Simulation summary

Experimentally, NaGaO2 (Pna21) has a density of 3.91 g/cm³ (β-NaFeO2 type).
Task: estimate the PBE result for β-NaGaO2.
Answer: mass density 3.78 g/cm3, formation energy ΔE_cp relative to the most competing phases -158 meV/atom and cohesive energy E_c 4.34 eV atom⁻¹

Task: estimate the r2SCAN result for Cs2SiSe3 (C2/m).
Answer: mass density 3.88 g/cm3, formation energy ΔE_cp relative to the most competing phases -33 meV/atom and cohesive energy E_c 3.46 eV atom⁻¹

Q: What does r2SCAN+D4 give for CSCl6 (P-1)?
A: The mass density is 2.10 g/cm3 and the formation energy ΔE_cp relative to the most competing phases is 70 meV/atom.

Measurements on LiMnO2 (orthorhombic, Pmmn) find a density of 4.2 g/cm³.
Q: What does r2SCAN give for LiMnO2 (I-42d)?
A: The mass density is 3.91 g/cm3, the formation energy ΔE_cp relative to the most competing phases is 200 meV/atom and the cohesive energy E_c is 4.62 eV atom⁻¹.

Experimentally, LiNbO3 (R3c) has a density of 4.7 g/cm³ (point group 3m, single crystal).
Task: estimate the r2SCAN result for ferroelectric LiNbO3 (R3c).
Answer: mass density 4.64 g/cm3, formation energy ΔE_cp relative to the most competing phases -27 meV/atom and cohesive energy E_c 6.10 eV atom⁻¹

Q: What does PBE give for half-Heusler MgPtSn?
A: The mass density is 8.74 g/cm3, the formation energy ΔE_cp relative to the most competing phases is -24 meV/atom, the cohesive energy E_c is 4.07 eV atom⁻¹ and the DOS(E_F) is 0.44 per eV per atom.

Task: estimate the r2SCAN result for ZnHfF6 (R-3).
Answer: mass density 5.12 g/cm3, formation energy ΔE_cp relative to the most competing phases 10 meV/atom and cohesive energy E_c 5.15 eV atom⁻¹

Task: estimate the r2SCAN+rVV10 result for RaPtF6 (R-3m).
Answer: mass density 7.32 g/cm3, formation energy ΔE_cp relative to the most competing phases -227 meV/atom and cohesive energy E_c 4.32 eV atom⁻¹

Q: What does r2SCAN give for Cs2RbOsO6 (Fmm2)?
A: The mass density is 5.36 g/cm3 and the cohesive energy E_c is 4.15 eV atom⁻¹.

Q: What does r2SCAN give for Th3HfO8 (Cmmm)?
A: The mass density is 10.15 g/cm3, the formation energy ΔE_cp relative to the most competing phases is 102 meV/atom and the cohesive energy E_c is 7.90 eV atom⁻¹.

Task: estimate the r2SCAN result for SrGeP2 (I-4m2).
Answer: mass density 4.08 g/cm3, formation energy ΔE_cp relative to the most competing phases 192 meV/atom and cohesive energy E_c 3.66 eV atom⁻¹

As measured, CsHSO4 (P21/c) has a density of 3.352 g/cm³ (289 K).
Q: What does r2SCAN give for CsHSO4 (P1)?
A: The mass density is 3.34 g/cm3.

As measured, KReO4 (tetragonal, I41/a) has a density of 4.68 g/cm³.
Task: estimate the r2SCAN result for KReO4 (I4_1/amd).
Answer: mass density 4.15 g/cm3 and cohesive energy E_c 5.32 eV atom⁻¹

Task: estimate the r2SCAN+rVV10 result for BiBO3 (Ama2).
Answer: mass density 6.48 g/cm3, formation energy ΔE_cp relative to the most competing phases 67 meV/atom and cohesive energy E_c 5.46 eV atom⁻¹

In experiments on AgScSe2 (orthorhombic, AgErSe2 type, P212121), the density is 5.33 g/cm³ (X-ray density).
Q: What does r2SCAN give for AgScSe2 (R-3m)?
A: The mass density is 5.86 g/cm3, the formation energy ΔE_cp relative to the most competing phases is 36 meV/atom and the cohesive energy E_c is 4.23 eV atom⁻¹.

Task: estimate the PBEsol result for VFe4As4 (C2/m).
Answer: mass density 7.63 g/cm3

Task: estimate the r2SCAN result for Ni3Zn2Al (P4/mmm).
Answer: mass density 7.94 g/cm3, formation energy ΔE_cp relative to the most competing phases 3 meV/atom, cohesive energy E_c 3.81 eV atom⁻¹ and DOS(E_F) 0.45 per eV per atom

Q: What does r2SCAN give for Re2CoNiSi2 (Cmcm)?
A: The mass density is 12.97 g/cm3, the formation energy ΔE_cp relative to the most competing phases is 63 meV/atom, the cohesive energy E_c is 5.92 eV atom⁻¹ and the DOS(E_F) is 0.39 per eV per atom.

Task: estimate the r2SCAN result for Cs2Pb3S4 (R3).
Answer: mass density 4.63 g/cm3 and cohesive energy E_c 3.18 eV atom⁻¹

Task: estimate the r2SCAN result for ThCr2Si2-type LuIr2Si2.
Answer: mass density 12.78 g/cm3, formation energy ΔE_cp relative to the most competing phases -76 meV/atom, cohesive energy E_c 6.71 eV atom⁻¹ and DOS(E_F) 0.33 per eV per atom

Q: What does r2SCAN give for Mn3SeS2 (Cmcm)?
A: The mass density is 4.75 g/cm3, the formation energy ΔE_cp relative to the most competing phases is 33 meV/atom and the cohesive energy E_c is 4.05 eV atom⁻¹.

Q: What does r2SCAN give for CsPdBr3 (Pm-3m)?
A: The mass density is 5.42 g/cm3, the formation energy ΔE_cp relative to the most competing phases is 0 meV/atom and the cohesive energy E_c is 2.86 eV atom⁻¹.

Q: What does PBE give for Hg2SnF6 (C2/m)?
A: The mass density is 5.68 g/cm3, the formation energy ΔE_cp relative to the most competing phases is -49 meV/atom and the cohesive energy E_c is 3.07 eV atom⁻¹.

Task: estimate the r2SCAN+rVV10 result for AgAuHgP2 (Cmcm).
Answer: mass density 8.96 g/cm3, formation energy ΔE_cp relative to the most competing phases 10 meV/atom, cohesive energy E_c 3.05 eV atom⁻¹ and DOS(E_F) 0.00 per eV per atom